Computed values

compound & space group & theory & magnetic moment per atom [μ_B/atom] \\
\hline
antiperovskite Mg$_3$AsN & Pm$\bar{3}$m, cubic & r2SCAN & 0.00 \\
rhombohedral ordered Sr$_3$Ta$_{0.125}$Nb$_{1.875}$O$_8$ & R3m, rhombohedral & r2SCAN & 0.00 \\